First-principles data

* [FeCl<sub>5</sub>(H<sub>2</sub>O)]²⁻ in aqueous solution, total spin 5/2 in an octahedral environment: B3LYP-D4/C-PCM with no outer waters minimum iron-to-chlorine bond distance 2.325 Å, longest Fe–Cl bond 2.458 Å, Fe–O(water) bond distance 2.320 Å
* [FeCl<sub>3</sub>(H<sub>2</sub>O)<sub>3</sub>] in water, distorted octahedral, sextet: B3LYP-D4/C-PCM with no outer waters minimum iron-to-chlorine bond distance 2.292 Å, longest Fe–Cl bond 2.299 Å, shortest Fe–OH2 bond length 2.194 Å, length of the longest iron–water bond 2.217 Å
* [FeCl<sub>2</sub>(H<sub>2</sub>O)<sub>4</sub>] in water, spin quintet, in an octahedral ligand field: B3LYP-D4/C-PCM with no outer waters minimum iron-to-chlorine bond distance 2.380 Å, longest Fe–Cl bond 2.442 Å, shortest Fe–OH2 bond length 2.230 Å, length of the longest iron–water bond 2.239 Å